Simulation summary

* amorphous HfF4, reaction Hf(CO)* + 4 F* → Hf vacancy + HfF4(CO)(g) at a top Hf atom (originally bonded to 6 F), periodic surface cell, 1.39 nm² in area: HSE06-D3(BJ)//r²SCAN+rVV10 (remark: not checked against measurements; one site of one small amorphous model) desorption energy of the etching product 2.89 eV
* amorphous Al2O3 (7.2 F nm⁻²), reaction AlCl3* → Al vacancy + AlCl3(g) at a top Al atom (originally bonded to 2 O and 2 F), periodic surface cell, 1.11 nm² in area: r²SCAN+rVV10 (remark: not checked against measurements; a state may be metastable; one patch of a glass that a learned potential made; the surface is metastable, as it has a lower form) desorption energy of the etching product 2.13 eV
* (100) crystal face of the δ form of ZnCl2, reaction Zn(acac)2* → Zn vacancy + Zn(acac)2(g) at a top Zn atom (originally bonded to 4 Cl), periodic surface cell, 1.82 nm² in area: rev-vdW-DF2//r²SCAN+rVV10 (remark: not checked against measurements) desorption energy of the etching product 1.50 eV
* β-ZrF4 (100) surface, reaction Zr(CH3)4* → Zr vacancy + Zr(CH3)4(g) at a top Zr atom (originally bonded to 6 F), periodic surface cell, 1.54 nm² in area: rev-vdW-DF2//r²SCAN+rVV10 (remark: not checked against measurements) desorption energy of the etching product 1.44 eV
* chlorinated monoclinic HfO2(-111), with 9.2 Cl per nm², reaction HfI2* + 2 Cl* → Hf vacancy + HfCl2I2(g) at a top Hf atom (originally bonded to 4 O and 3 Cl), 1.31 nm² cell: rev-vdW-DF2//r²SCAN+rVV10 (remark: not checked against measurements; includes the strain of a crowded layer; may include a rearrangement of the surface) desorption energy of the etching product 1.12 eV
* β-ZrF4 (100) surface, reaction ZrCl* + 3 F* → Zr vacancy + ZrF3Cl(g) at a top Zr atom (originally bonded to 6 F), periodic surface cell, 1.54 nm² in area: ωB97M-V//r²SCAN+rVV10 (remark: not checked against measurements) desorption energy of the etching product 3.43 eV
* Mo(110) (one adatom), reaction Mo(hfac)3* → Mo(hfac)3(g) at the added Mo atom (originally bonded to 4 Mo), periodic surface cell, 1.75 nm² in area: RPBE//r²SCAN+rVV10 (remark: not checked against measurements; a state may be metastable; crowded by its periodic images) desorption energy of the etching product 1.84 eV
* InF3 (01-12), reaction InCl2* + F* → In vacancy + InFCl2(g) at a top In atom (originally bonded to 6 F), periodic surface cell, 1.17 nm² in area: r²SCAN+rVV10 (remark: not checked against measurements; a state may be metastable) desorption energy of the etching product 4.11 eV
* fluorine-terminated rutile SnO2(110) at 9.3 F nm⁻², reaction Sn(HCOO)* + 3 F* → Sn vacancy + SnF3(HCOO)(g) at a top Sn atom (originally bonded to 5 O and 1 F), periodic surface cell, 1.29 nm² in area: rev-vdW-DF2//r²SCAN+rVV10 (remark: not checked against measurements; a state may be metastable; sensitive to the slab's thickness) desorption energy of the etching product 4.40 eV
* ZnF2(110), reaction ZnH* + F* → Zn vacancy + ZnHF(g) at a top Zn atom (originally bonded to 5 F), 1.65 nm² cell: HSE06-D3(BJ)//r²SCAN+rVV10 (remark: not checked against measurements; a state may be metastable) desorption energy of the etching product 2.59 eV
* fivefold site on the (01-12) surface of GaF3, reaction Ga(acac)2* + F* → Ga vacancy + GaF(acac)2(g) at a top Ga atom (originally bonded to 5 F), periodic surface cell, 2.01 nm² in area: HSE06-D3(BJ)//r²SCAN+rVV10 (remark: not checked against measurements; a state may be metastable) desorption energy of the etching product 4.04 eV
* YF3(010), reaction Y(C2H5)2* + F* → Y vacancy + YF(C2H5)2(g) at a top Y atom (originally bonded to 8 F), 1.66 nm² cell: r²SCAN+rVV10 (remark: not checked against measurements) desorption energy of the etching product 6.04 eV
* CoCl2(10-14) with one added CoCl2 unit, reaction Co(CO)* + 2 Cl* → CoCl2(CO)(g) at the added Co atom (originally bonded to 4 Cl), 1.49 nm² cell: HSE06-D3(BJ)//r²SCAN+rVV10 (remark: not checked against measurements; another spin state is close in energy) desorption energy of the etching product 2.22 eV
* adsorbate-free MgO(100), reaction Mg(Me2amd)2* + 2 H* (on O) → Mg vacancy holding 2 H + Mg(Me2amd)2(g) (Me2amd = N,N'-dimethylacetamidinate) at a top Mg atom (originally bonded to 5 O), periodic surface cell, 1.41 nm² in area: RPBE//r²SCAN+rVV10 (remark: not checked against measurements; a state may be metastable) desorption energy of the etching product 0.38 eV
* fluorinated β-Ga2O3(010), with 11.6 F per nm², reaction Ga(N2H4)* + 3 F* → Ga vacancy + GaF3(N2H4)(g) at a top Ga atom (originally bonded to 3 F and 2 O), 1.37 nm² cell: HSE06-D3(BJ)//r²SCAN+rVV10 (remark: not checked against measurements; the surface is metastable, as it has a lower form) desorption energy of the etching product 4.85 eV
* LaF3 (0001), reaction La(NH3)* + 3 F* → La vacancy + LaF3(NH3)(g) at a top La atom (originally bonded to 9 F), periodic surface cell, 1.33 nm² in area: ωB97M-V//r²SCAN+rVV10 (remark: not checked against measurements) desorption energy of the etching product 6.46 eV
* CuCl2(001), reaction CuH2* → Cu vacancy + CuH2(g) at a top Cu atom (originally bonded to 4 Cl), 1.67 nm² cell: HSE06-D3(BJ)//r²SCAN+rVV10 (remark: not checked against measurements; a lower magnetic state may exist; a state may be metastable; an electron also moves, which the equation doesn't show; electrons also move or pair; includes a rearrangement of the surface; its electronic state is in doubt) desorption energy of the etching product 4.44 eV
* F-terminated wurtzite ZnO(10-10) with 11.9 F/nm², reaction Zn(OH)* + F* → Zn vacancy + ZnF(OH)(g) at a top Zn atom (originally bonded to 4 F and 1 O), periodic surface cell, 1.34 nm² in area: RPBE//r²SCAN+rVV10 (remark: not checked against measurements; the surface is metastable, as it has a lower form) desorption energy of the etching product 1.62 eV
* F-terminated bixbyite In2O3(111) (3.4 F nm⁻²), reaction In(C2H5)2* + F* → In vacancy + InF(C2H5)2(g) at a top In atom (originally bonded to 3 O and 3 F), periodic surface cell, 1.78 nm² in area: rev-vdW-DF2//r²SCAN+rVV10 (remark: not checked against measurements; a state may be metastable) desorption energy of the etching product 2.06 eV
* fluorinated m-HfO2(-111) with 18.3 F/nm², reaction Hf(HCOO)2* + 2 F* → Hf vacancy + HfF2(HCOO)2(g) at a top Hf atom (originally bonded to already come out onto the surface, 6.3 Å from its site, and has 6 F), surface: rebuilt, cell area: 1.31 nm²: HSE06-D3(BJ)//r²SCAN+rVV10 (remark: not checked against measurements; the surface has many rebuilt forms, and lower ones may exist; the surface is metastable, as it has a lower form) desorption energy of the etching product 3.68 eV
* SnF4 (001), reaction Sn(acac)4* → Sn vacancy + Sn(acac)4(g) at a top Sn atom (originally bonded to 6 F), periodic surface cell, 1.65 nm² in area: RPBE//r²SCAN+rVV10 (remark: not checked against measurements; a state is an ion pair, not a neutral adsorbed molecule; a state may be metastable; crowded by its periodic images) desorption energy of the etching product 0.86 eV
* fluorinated bixbyite Y2O3(111), with 3.1 F per nm², reaction Y(hfac)* + 2 F* → Y vacancy + YF2(hfac)(g) at a top Y atom (originally bonded to 3 O and 3 F), 1.94 nm² cell: r²SCAN+rVV10 (remark: not checked against measurements; a state may be metastable) desorption energy of the etching product 7.83 eV
* α-AlF3(01-12) with one added AlF3 unit, reaction Al(HCOO)2* + F* → AlF(HCOO)2(g) at the added Al atom (originally bonded to 5 F), 1.92 nm² cell: RPBE//r²SCAN+rVV10 (remark: not checked against measurements) desorption energy of the etching product 2.21 eV
* LaCl3 (10-10), reaction La(OiPr)2* + Cl* → La vacancy + LaCl(OiPr)2(g) at a top La atom (originally bonded to 8 Cl), periodic surface cell, 1.96 nm² in area: RPBE//r²SCAN+rVV10 (remark: not checked against measurements) desorption energy of the etching product 1.15 eV
* MgCl2 (10-14), reaction Mg(C2H5)2* → Mg vacancy + Mg(C2H5)2(g) at a top Mg atom (originally bonded to 5 Cl), periodic surface cell, 1.56 nm² in area: r²SCAN+rVV10 (remark: not checked against measurements) desorption energy of the etching product 2.52 eV
* fivefold site on the (100) surface of ScF3, reaction ScCl2* + F* → Sc vacancy + ScFCl2(g) at a top Sc atom (originally bonded to 5 F), periodic surface cell, 1.62 nm² in area: RPBE//r²SCAN+rVV10 (remark: not checked against measurements; a state may be metastable; the vacancy's form may be peculiar to r2SCAN+rVV10) desorption energy of the etching product 3.85 eV
* MgF2 (110), reaction MgI* + F* → Mg vacancy + MgFI(g) at a top Mg atom (originally bonded to 5 F), periodic surface cell, 1.58 nm² in area: ωB97M-V//r²SCAN+rVV10 (remark: not checked against measurements) desorption energy of the etching product 5.18 eV
* LiF (100), reaction Li* + F* → Li vacancy + LiF(g) at a top Li atom (originally bonded to 5 F), periodic surface cell, 1.18 nm² in area: RPBE//r²SCAN+rVV10 (remark: not checked against measurements) desorption energy of the etching product 3.25 eV
* CuI(110), reaction Cu(TMEDA)* + I* → Cu vacancy + CuI(TMEDA)(g) (TMEDA = tetramethylethylenediamine) at a top Cu atom (originally bonded to 3 I), 1.52 nm² cell: RPBE//r²SCAN+rVV10 (remark: not checked against measurements; includes a rearrangement of the surface; the vacancy's form may be peculiar to r2SCAN+rVV10) desorption energy of the etching product 0.29 eV
* NiCl2(10-14), reaction Ni(OCH3)2* → Ni vacancy + Ni(OCH3)2(g) at a top Ni atom (originally bonded to 5 Cl), 1.44 nm² cell: rev-vdW-DF2//r²SCAN+rVV10 (remark: not checked against measurements; its electronic state is in doubt) desorption energy of the etching product 2.95 eV
* Cu(111) (one adatom), reaction Cu(CH3COO)2* → Cu(CH3COO)2(g) at the added Cu atom (originally bonded to 3 Cu), periodic surface cell, 1.37 nm² in area: r²SCAN+rVV10 (remark: not checked against measurements) desorption energy of the etching product 2.70 eV
* amorphous HfOF2, reaction Hf(hfac)2* + 2 F* → Hf vacancy + HfF2(hfac)2(g) at a top Hf atom (originally bonded to 6 F), periodic surface cell, 1.39 nm² in area: r²SCAN+rVV10 (remark: not checked against measurements; a state may be metastable; crowded by its periodic images; one site of one small amorphous model) desorption energy of the etching product 3.03 eV